Simulation summary

At the SevenNet-0 (machine-learned potential) level, ordered Cu₂Zn₀.₅Hg₀.₅SnSe₃Te (space group Cm) shows a volume of 26.1 Å³/atom.
At the SevenNet-0 (machine-learned potential) level, niobium substituting for zirconium (NbZr) in K₂ZrTaO₆ (space group Fm3̄m) (1 out of 4) shows a substitution energy of -0.35 eV.
At the r²SCAN level, the (010) surface of HfSn2GeO8 (space group Immm) (10.0 Å film) shows an ionization energy of 7.18 eV.
According to r2SCAN+SOC, a V₁₁Pt(001) slab (space group Immm) (film 12.4 angstroms in thickness) has a density of states within about 0.2 eV of the Fermi level of 1.125 states/eV per atom.
According to r²SCAN, an ordered PbS₀.₇₅Se₀.₂₅(010) slab (space group P2₁/m) (film 10.5 angstroms in thickness) has a surface energy of 0.42 J/m2.
According to r2SCAN+D3(BJ)-ATM+SOC, Ge substituting for Sn in CaYSn2 (space group P4/mmm) (1 in 16) has a density of states within about 0.4 eV of the Fermi level of 0.554 states/eV per atom.
At the LAK level, a sheet of LaOAt (space group P4/nmm) (2 layers) shows an ionization energy of 6.09 eV.
According to GGA-PBEsol, a neutral native sulfur interstitial (Sᵢ) in Ba₂S (space group P4/nmm) (24-atom simulation cell) has a density of states within about 0.4 eV of the Fermi level of 0.815 states/eV per atom.